Compound, Space group, Case, Theory, Remark, Specific surface energy [J/m²]
FeSi-type AlPd, -, "(001) slab, d_slab = 4.9 Å", DFT-PBE, -, 1.38
rhombohedral Cu₄SrAs₂, R3̄m, "(101̄0) slab, d_slab = 3.6 Å", DFT (LDA), doubtful: it includes the strain energy of another functional's geometry, 1.42
Sc5InN6, C2/m, "(100) surface, 4.8 Å film", PET-MAD-S 1.6 (machine-learned potential), -, 3.29
monoclinic Zn₂SSe, Cm, "(010) slab, d_slab = 3.9 Å", DFT-PBE, doubtful: it includes the strain energy of another functional's geometry, 0.37